DFT results

HgCd3S3Se (Pm, No. 6) (uniaxial ε_[001] = +3%, ε⊥ = 0) was studied in PBE+D3, where its calculated energy band gap equals 0.47 eV.
Within PBE+D3, Cd2B2O5 (P-1, No. 2) (+1.5% biaxial strain parallel to (010), zero out-of-plane strain) (remark: doubtful) is found to have a directional harmonic mean hole mass ⟨1/mh*⟩⁻¹ of 3.876 m_e.
In3PAs2 (Imm2) was studied in DFT (PBEsol), where its atomic volume equals 27.3 Å³ per atom.
Pt2SSe3 (Cm, No. 8) was studied in DFT (PBE) (remark: doubtful: it includes the strain energy of another functional's geometry), where its formation energy from the elements equals -0.37 eV atom⁻¹.
Within revPBE, GaInO3 (R-3, No. 148) (-2.4% [1-100] uniaxial strain) is found to have a CBM effective mass of 0.18 m_e.
ZnSiSb2 (P3m1) (+1.2% uniaxial strain along [0001]) was studied in DFT (PBE), where its average transverse strain equals -0.222 %.
Within DFT (PBEsol), WSiC2 (P3m1, No. 156) is found to have a density ρ of 8.536 g/cm3, a mean NN distance of 1.934 Å, a unit-cell parameter a of 3.093 Å, a lattice constant c of 11.08 Å and an average distance from the W site to its 4 nearest neighbors of 2.036 Å.
InHF2 (P4/mmm, No. 123) (biaxial ε∥ = -2.4%, (001) plane) was studied in PET-OMAD-S+D3(BJ) (machine-learned potential), where its energy relative to the unstrained structure equals 16.34 meV/atom and its average in-plane stress (σxx + σyy)/2 (tensile > 0) equals -7.164 GPa.